Simulation summary

At the PBE level, NaHSeO4 (sodium hydrogen selenate) [P2_1/c] (under uniaxial strain of -1.2% in the [001] direction) shows an energy relative to the unstrained cell of 0.208 meV/atom and a uniaxial stress, positive in tension of -0.330 GPa.

According to PBEsol, Li4AgF5 [C2/m] ((001) biaxial strain, ε = +0.75%) has an energy relative to the unstrained cell of 0.146 meV/atom and a mean in-plane stress, positive in tension of 0.765 GPa.

At the MACE-MPA-0+D3(BJ) (machine-learned potential) level, Ga8SnGeO16 [P-1] ((010) in-plane biaxial strain of -3%, no out-of-plane cell relaxation) shows an energy relative to the unstrained cell of 26.71 meV/atom and a mean in-plane stress, positive in tension of -13.27 GPa.

According to CHGNet 0.3.0 (machine-learned potential), Ag3CuCo2Sn2 [Amm2] (under uniaxial strain of -3% in the [100] direction) has an energy relative to the unstrained cell of 4.079 meV/atom and a uniaxial stress, positive in tension of -2.611 GPa.

At the PET-MAD-S 1.6 (machine-learned potential) level, BaSrPb2O6 [Imm2] ([100]–[010] shear strain: +4.5%) shows an energy relative to the unstrained cell of 3.954 meV/atom and a shear stress of 1.884 GPa.

At the PET-OMAD-S (machine-learned potential) level, GaAlN2 [P3m1] (+1% biaxial strain in the (0001) plane) shows an energy relative to the unstrained cell of 2.905 meV/atom and a mean in-plane stress, positive in tension of 4.213 GPa.

At the r²SCAN+D3(BJ) level, HfZr2TiSe8 [P2/m] ((100) biaxial strain, ε = -1%) shows an energy relative to the unstrained cell of 2.410 meV/atom and a mean in-plane stress, positive in tension of -1.487 GPa.

According to PBEsol, ilmenite-type zinc metastannate [R-3] ((10-10) biaxial strain, ε = +1%) has an energy relative to the unstrained cell of 1.405 meV/atom and a mean in-plane stress, positive in tension of 2.148 GPa.

At the PET-OMAD-S (machine-learned potential) level, Hf2Zr2N3 [R3m] ((10-10) in-plane biaxial strain of -2.25%, no out-of-plane cell relaxation) shows an energy relative to the unstrained cell of 20.50 meV/atom and a mean in-plane stress, positive in tension of -11.73 GPa.

According to PBE, Pb2Sn2S3Se [R3m] ([0001]–[1-100] shear strain: +1.8%) has an energy relative to the unstrained cell of 0.549 meV/atom and a shear stress of 0.472 GPa.

At the PBE+D3(BJ) level, WMoS3Se [P3m1] ((0001) biaxial strain, ε = +1.6%) shows an energy relative to the unstrained cell of 7.335 meV/atom and a mean in-plane stress, positive in tension of 4.153 GPa.

At the PBEsol level, rhombohedral Sb [R-3m] (+2.25% shear strain between [0001] and [1-100]) shows an energy relative to the unstrained cell of 1.927 meV/atom and a shear stress of 0.924 GPa.

According to MACE-MPA-0 (machine-learned potential), NaLaSn2O6 [I-42m] ((110) in-plane biaxial strain of +2%, no out-of-plane cell relaxation) has an energy relative to the unstrained cell of 10.80 meV/atom and a mean in-plane stress, positive in tension of 6.183 GPa.

At the GFN1-xTB (tight binding) level, zinc-blende SiGe [F-43m] ((001) biaxial strain, ε = +0.75%) shows an energy relative to the unstrained cell of 0.933 meV/atom and a mean in-plane stress, positive in tension of 0.842 GPa.

According to PBE+D3(BJ), CdZnTeSe [R3m] (+3.6% shear strain between [1-100] and [0001]) (remark: doubtful: it includes the strain energy of another functional's geometry) has an energy relative to the unstrained cell of 1.679 meV/atom.

According to PBEsol, Pb2TiVS6 [Pmm2] ((001) biaxial strain, ε = +1.6%) (remark: doubtful: it includes the strain energy of another functional's geometry) has an energy relative to the unstrained cell of 1.505 meV/atom.

According to MACE-MPA-0 (machine-learned potential), Pb5Hf4ZrO15 [Cmm2] ((001) biaxial strain, ε = -1%) has an energy relative to the unstrained cell of 2.148 meV/atom and a mean in-plane stress, positive in tension of -2.310 GPa.

At the LDA level, Bi2Sb4Se2Te7 [C2/m] (+0.8% uniaxial strain along [010]) shows an energy relative to the unstrained cell of 0.331 meV/atom and a uniaxial stress, positive in tension of 0.437 GPa.

At the PET-MAD-S 1.6 (machine-learned potential) level, WC-type tantalum arsenide ((0001) biaxial strain, ε = +1.5%) shows an energy relative to the unstrained cell of 5.692 meV/atom and a mean in-plane stress, positive in tension of 3.529 GPa.

At the CHGNet 0.3.0 (machine-learned potential) level, Fe2CoCu [P2/m] (+3.6% biaxial strain in the (001) plane, other dimensions held) shows an energy relative to the unstrained cell of 26.10 meV/atom and a mean in-plane stress, positive in tension of 9.273 GPa.

At the PET-OMat-S (machine-learned potential) level, Mg2Zn3O5 [R3m] ((0001) biaxial strain, ε = -0.8%) shows an energy relative to the unstrained cell of 1.188 meV/atom and a mean in-plane stress, positive in tension of -1.943 GPa.

At the PBEsol level, Pb2HfTiO6 [Fm-3m] (+2.4% uniaxial strain along [110]) shows an energy relative to the unstrained cell of 2.924 meV/atom and a uniaxial stress, positive in tension of 3.713 GPa.

At the PET-MAD-S 1.6+D3(BJ) (machine-learned potential) level, Tl2Ga2Se3Te [P3m1] (under uniaxial strain of +1.2% in the [11-20] direction) shows an energy relative to the unstrained cell of 0.662 meV/atom and a uniaxial stress, positive in tension of 0.625 GPa.

According to PET-MAD-S 1.6 (machine-learned potential), Na2Nb3S6 [R32] (under uniaxial strain of -1% in the [0001] direction) has an energy relative to the unstrained cell of 0.590 meV/atom and a uniaxial stress, positive in tension of -0.965 GPa.